DFT results

compound, system, method, remark, result
a bilayer of WSiGeN4 (N-Ge-N-W-N-Si-N from the bottom) on WSiGeN4 (N-Si-N-W-N-Ge-N from the bottom) in AbBcBbA BaAcAaB stacking, "sites lettered from the bottom, anions in capitals", r²SCAN+rVV10, not checked against measurements, valence band maximum relative to the vacuum above (at Γ) -4.922 eV; share of the valence band maximum on layer 1 from the bottom 50 %; share of the valence band maximum on layer 2 from the bottom 50 %; conduction band minimum relative to the vacuum above (at K) -3.246 eV; share of the conduction band minimum on layer 1 from the bottom 50 %; share of the conduction band minimum on layer 2 from the bottom 50 %
a bilayer of GaSe-type In2SSe (S-In-In-Se from the bottom) on GaSe-type In2SSe (Se-In-In-S from the bottom) in AbbA BaaB stacking, "sites lettered from the bottom, anions in capitals", rev-vdW-DF2, not checked against measurements, valence band maximum relative to the vacuum above -5.987 eV; conduction band minimum relative to the vacuum above -4.823 eV
bilayer of α-In2Se3-type Al2Te3 (fourfold side down) in AbBcA CbBaC stacking, "stacking order: bottom → top, anions: uppercase", rev-vdW-DF2 with spin-orbit coupling, "not checked against measurements; rough, as the gap is nearly or fully closed", valence band maximum relative to the vacuum above (at Γ) -5.638 eV; share of the valence band maximum on layer 1 from the bottom 0.00 %; share of the valence band maximum on layer 2 from the bottom 100 %; conduction band minimum relative to the vacuum above (at 0.91 of the way from Γ to M) -5.636 eV; share of the conduction band minimum on layer 1 from the bottom 97 %; share of the conduction band minimum on layer 2 from the bottom 3 %
a bilayer of GaSe-type GaInSe2 (Se-Ga-In-Se from the bottom) on ZrSe2 in AbC AccA stacking, "sites lettered from the bottom, anions in capitals, strained to a common lattice", rev-vdW-DF2 with spin-orbit coupling, not checked against measurements, valence band maximum relative to the vacuum above (at Γ) -5.940 eV; share of the valence band maximum on layer 1 from the bottom 46 %; share of the valence band maximum on layer 2 from the bottom 54 %; conduction band minimum relative to the vacuum above (at M) -5.494 eV; share of the conduction band minimum on layer 1 from the bottom 99 %; share of the conduction band minimum on layer 2 from the bottom 1 %
bilayer of H-MoSeTe (Se-Mo-Te from the bottom) on H-MoSeTe (Te-Mo-Se from the bottom) in AbA CbC stacking, "stacking order: bottom → top, anions: uppercase", optB86b-vdW, not checked against measurements, valence band maximum relative to the vacuum above -4.339 eV; conduction band minimum relative to the vacuum above -3.699 eV
an antiparallel bilayer of GaSe-type AlSe on SnS2 in AbC AccA stacking, "sites lettered from the bottom, anions in capitals, strained to a common lattice", optB86b-vdW, not checked against measurements, valence band maximum relative to the vacuum above -5.980 eV; conduction band minimum relative to the vacuum above -5.291 eV
"ZrSSe-on-ZrSe2 bilayer, AbC BcA stacked, with the ZrSSe layer ordered Se-Zr-S upward", "anion positions in capital letters, lowest plane first, strained to remove the lattice mismatch", rev-vdW-DF2, not checked against measurements, valence band maximum relative to the vacuum above -5.624 eV; conduction band minimum relative to the vacuum above -5.391 eV
a bilayer of WSiGeN4 (N-Ge-N-W-N-Si-N from the bottom) on MoSi2N4 in AbBcBbA BaAcAaB stacking, "sites lettered from the bottom, anions in capitals, strained to a common lattice", rev-vdW-DF2 with spin-orbit coupling, not checked against measurements, valence band maximum relative to the vacuum above (at Γ) -4.864 eV; share of the valence band maximum on layer 1 from the bottom 96 %; share of the valence band maximum on layer 2 from the bottom 4 %; conduction band minimum relative to the vacuum above (at K) -3.439 eV; share of the conduction band minimum on layer 1 from the bottom 0.00 %; share of the conduction band minimum on layer 2 from the bottom 100 %
an antiparallel bilayer of GaSe-type AlS in AbbA CbbC stacking, "sites lettered from the bottom, anions in capitals", r²SCAN+rVV10, not checked against measurements, valence band maximum relative to the vacuum above (at 0.30 of the way from Γ to K) -6.219 eV; share of the valence band maximum on layer 1 from the bottom 50 %; share of the valence band maximum on layer 2 from the bottom 50 %; conduction band minimum relative to the vacuum above (at M) -4.067 eV; share of the conduction band minimum on layer 1 from the bottom 50 %; share of the conduction band minimum on layer 2 from the bottom 50 %
van der Waals heterostructure of monolayer SnS2 on polar monolayer In2Te3 (α-In2Se3 structure), "cells: 2×2 on √3×√3, twist: 30°, polar layer: strained to match, dipole away from SnS2, sixfold side at the interface", r²SCAN+rVV10, not checked against measurements, valence band maximum relative to the vacuum above (at 0.40 of the way from Γ to K in the supercell's folded zone) -5.618 eV; share of the valence band maximum on layer 1 from the bottom 100 %; share of the valence band maximum on layer 2 from the bottom 0.00 %; conduction band minimum relative to the vacuum above (at Γ in the supercell's folded zone) -5.212 eV; share of the conduction band minimum on layer 1 from the bottom 1 %; share of the conduction band minimum on layer 2 from the bottom 99 %
monolayer CuLaP2S6 with a CuInP2S6-type structure, "P↓, relaxed from a polar initial configuration", DFT (PBEsol), not checked against measurements; another form is lower than the polar one, valence band maximum relative to the vacuum above -6.103 eV; conduction band minimum relative to the vacuum above -4.139 eV
a bilayer of ZrSSe (S-Zr-Se from the bottom) in AbC AbC stacking, "sites lettered from the bottom, anions in capitals", rev-vdW-DF2, not checked against measurements, valence band maximum relative to the vacuum above -6.000 eV; conduction band minimum relative to the vacuum above -5.434 eV
"one monolayer of PbGeTe2 in the SnS structure type, oriented with Ge,Te above and Pb,Te below", structural relaxation initialized in a polar state, DFT-LDA, not checked against measurements, valence band maximum relative to the vacuum above -4.798 eV; conduction band minimum relative to the vacuum above -3.855 eV
bilayer of GaSe-type Ga2SSe (Se-Ga-Ga-S from the bottom) on HfS2 in AbC AbbA stacking, "anion positions in capital letters, lowest plane first, strained to remove the lattice mismatch", optB86b-vdW, not checked against measurements, valence band maximum relative to the vacuum above -6.245 eV; conduction band minimum relative to the vacuum above -5.474 eV
bilayer of BiTeI (Te-Bi-I from the bottom) in AbC BaC stacking, "stacking order: bottom → top, anions: uppercase", HSE06 on r²SCAN+rVV10 geometries, not checked against measurements, valence band maximum relative to the vacuum above (at 0.24 of the way from Γ to K) -6.372 eV; share of the valence band maximum on layer 1 from the bottom 7 %; share of the valence band maximum on layer 2 from the bottom 93 %; conduction band minimum relative to the vacuum above (at Γ) -4.717 eV; share of the conduction band minimum on layer 1 from the bottom 91 %; share of the conduction band minimum on layer 2 from the bottom 9 %
"monolayer of NbOI2-type TaOFCl (Cl and F on alternate bridges, with the metals paired across Cl)", structural relaxation initialized in a polar state, DFT-LDA, not checked against measurements; it has no polar well, valence band maximum relative to the vacuum above -5.424 eV; conduction band minimum relative to the vacuum above -4.773 eV
parallel bilayer of CdI2-type ZnBr2 on HfSe2 in AbC BcA stacking, "anion positions in capital letters, lowest plane first, strained to remove the lattice mismatch", HSE06 on r²SCAN+rVV10 geometries, not checked against measurements, valence band maximum relative to the vacuum above (at Γ) -6.026 eV; share of the valence band maximum on layer 1 from the bottom 100 %; share of the valence band maximum on layer 2 from the bottom 0.00 %; conduction band minimum relative to the vacuum above (at M) -4.783 eV; share of the conduction band minimum on layer 1 from the bottom 100 %; share of the conduction band minimum on layer 2 from the bottom 0.00 %
5L MoSe2 stack with AbA BcB CaC BcB AbA stacking, "stacking order: bottom → top, anions: uppercase", rev-vdW-DF2 with spin-orbit coupling, not checked against measurements, valence band maximum relative to the vacuum above (at Γ) -5.130 eV; share of the valence band maximum on layer 1 from the bottom 3 %; share of the valence band maximum on layer 2 from the bottom 24 %; share of the valence band maximum on layer 3 from the bottom 46 %; share of the valence band maximum on layer 4 from the bottom 24 %; share of the valence band maximum on layer 5 from the bottom 3 %
parallel bilayer of CdI2-type ZnI2 in AbC AbC stacking, "stacking order: bottom → top, anions: uppercase", rev-vdW-DF2, not checked against measurements, valence band maximum relative to the vacuum above -6.178 eV; conduction band minimum relative to the vacuum above -4.352 eV
bilayer of BiTeBr (Te-Bi-Br from the bottom) on BiTeBr (Br-Bi-Te from the bottom) in AcB CbA stacking, "stacking order: bottom → top, anions: uppercase", DFT-LDA, not checked against measurements, valence band maximum relative to the vacuum above -6.152 eV; conduction band minimum relative to the vacuum above -4.996 eV
bilayer of GaSe-type Ga2SeTe (Te-Ga-Ga-Se from the bottom) on ZrSe2 in AbC BccB stacking, "anion positions in capital letters, lowest plane first, strained to remove the lattice mismatch", r²SCAN+rVV10, "not checked against measurements; rough, as the gap is nearly or fully closed", valence band maximum relative to the vacuum above (at Γ) -5.455 eV; share of the valence band maximum on layer 1 from the bottom 0.00 %; share of the valence band maximum on layer 2 from the bottom 100 %; conduction band minimum relative to the vacuum above (at M) -5.394 eV; share of the conduction band minimum on layer 1 from the bottom 99 %; share of the conduction band minimum on layer 2 from the bottom 1 %
a 4-layer stack of MoSi2N4 in AbBcBbA CaAbAaC AbBcBbA BcCaCcB stacking, "sites lettered from the bottom, anions in capitals", optB86b-vdW, not checked against measurements, valence band maximum relative to the vacuum above -5.230 eV; conduction band minimum relative to the vacuum above -3.790 eV